Interstitial carbon (Cᵢ) in anosovite-type tantalum(V) nitride was studied in DD-RSH-CAM, where its closest carbon–nitrogen distance, charge state +4 equals 1.35 Å, its closest carbon–nitrogen distance, charge state +2 equals 1.34 Å and its closest carbon–nitrogen distance, charge state -2 equals 1.50 Å.

Carbon incorporated on the boron sublattice (C(B)) in c-boron nitride was studied in r²SCAN, where its closest carbon–nitrogen distance, charge state 0 equals 1.46 Å, its C off-site displacement, q = 0 equals 0.31 Å, its closest carbon–nitrogen distance, charge state -1 equals 1.48 Å and its C off-site displacement, q = -1 equals 0.66 Å.